Calculated properties

With scalar-relativistic ωB97M-V, we obtain for an isolated pair of neutral Rh and Ir atoms (lowest electronic state found, relative to the separate atoms) (remark: not checked against measurements) an E_int at R = 0.9 Å of 408.7 eV and an E_int at R = 1 Å of 244.5 eV. With scalar-relativistic LDA, we obtain for an isolated pair of neutral In and Tl atoms (lowest electronic state found, relative to the separate atoms) (remark: not checked against measurements) an E_int at R = 0.4 Å of 8634.1 eV, an E_int at R = 0.45 Å of 6033.8 eV, an E_int at R = 0.5 Å of 4365.9 eV, an E_int at R = 0.6 Å of 2452.8 eV, an E_int at R = 0.7 Å of 1419.1 eV and an E_int at R = 0.8 Å of 844.1 eV. Calculations on the hydrogen–barium neutral-atom pair in isolation (lowest state found, E(AB) − E(A) − E(B)) with scalar-relativistic CCSD(T) (remark: not checked against measurements; less sure, as one determinant describes the pair poorly) yield an E_int at R = 0.15 Å of 1920.8 eV, an E_int at R = 0.25 Å of 746.4 eV and an E_int at R = 0.3 Å of 503.3 eV. With scalar-relativistic ωB97M-V, we obtain for the barium–tantalum neutral-atom pair in isolation (lowest state found, E(AB) − E(A) − E(B)) (remark: not checked against measurements; lacks spin-orbit coupling, which matters here) an E_int at R = 2 Å of 4.093 eV, an E_int at R = 2.2 Å of 1.322 eV, an E_int at R = 2.4 Å of 0.132 eV and an E_int at R = 2.6 Å of -0.400 eV. With scalar-relativistic PBE0, we obtain for the selenium–strontium neutral-atom pair in isolation (lowest state found, E(AB) − E(A) − E(B)) (remark: not checked against measurements) an E_int at R = 0.3 Å of 8254.4 eV, an E_int at R = 0.35 Å of 5583.7 eV, an E_int at R = 0.4 Å of 3868.1 eV, an E_int at R = 0.45 Å of 2769.1 eV, an E_int at R = 0.5 Å of 2055.7 eV and an E_int at R = 0.6 Å of 1125.4 eV. Calculations on the argon–iron neutral-atom pair in isolation (lowest state found, E(AB) − E(A) − E(B)) with scalar-relativistic ωB97M-V (remark: not checked against measurements) yield an E_int at R = 3 Å of 0.151 eV. With scalar-relativistic LDA, we obtain for the nickel–platinum neutral-atom pair in isolation (lowest state found, E(AB) − E(A) − E(B)) (remark: not checked against measurements; lacks spin-orbit coupling, which matters here) an E_int at R = 1.6 Å of 3.236 eV, an E_int at R = 1.8 Å of -2.419 eV and an E_int at R = 2 Å of -4.270 eV. With scalar-relativistic LDA, we obtain for the ruthenium–silver neutral-atom pair in isolation (lowest state found, E(AB) − E(A) − E(B)) (remark: not checked against measurements) an E_int at R = 0.35 Å of 8211.6 eV, an E_int at R = 0.4 Å of 5622.1 eV, an E_int at R = 0.45 Å of 4004.5 eV, an E_int at R = 0.5 Å of 2953.9 eV, an E_int at R = 0.6 Å of 1685.3 eV and an E_int at R = 0.7 Å of 973.5 eV. Calculations on the chlorine–xenon neutral-atom pair in isolation (lowest state found, E(AB) − E(A) − E(B)) with scalar-relativistic r²SCAN (remark: not checked against measurements) yield an E_int at R = 0.25 Å of 9507.2 eV, an E_int at R = 0.3 Å of 6308.8 eV, an E_int at R = 0.35 Å of 4257.2 eV, an E_int at R = 0.4 Å of 2990.4 eV, an E_int at R = 0.45 Å of 2178.4 eV and an E_int at R = 0.5 Å of 1638.0 eV. Calculations on the aluminum–lanthanum neutral-atom pair in isolation (lowest state found, E(AB) − E(A) − E(B)) with scalar-relativistic r²SCAN (remark: not checked against measurements) yield an E_int at R = 0.6 Å of 777.3 eV, an E_int at R = 0.7 Å of 468.0 eV and an E_int at R = 0.8 Å of 291.8 eV. With scalar-relativistic Hartree-Fock, we obtain for the zirconium–ruthenium neutral-atom pair in isolation (lowest state found, E(AB) − E(A) − E(B)) (remark: not checked against measurements) an E_int at R = 1.3 Å of 38.55 eV, an E_int at R = 1.4 Å of 22.20 eV, an E_int at R = 1.5 Å of 12.41 eV, an E_int at R = 1.6 Å of 6.811 eV, an E_int at R = 1.8 Å of 2.258 eV and an E_int at R = 2 Å of 0.778 eV. Calculations on an isolated pair of neutral Ni and I atoms (lowest electronic state found, relative to the separate atoms) with scalar-relativistic CCSD(T) (remark: not checked against measurements) yield an E_int at R = 0.3 Å of 9112.1 eV, an E_int at R = 0.9 Å of 259.0 eV, an E_int at R = 1 Å of 157.0 eV, an E_int at R = 1.1 Å of 96.44 eV, an E_int at R = 1.2 Å of 60.46 eV and an E_int at R = 1.3 Å of 38.18 eV.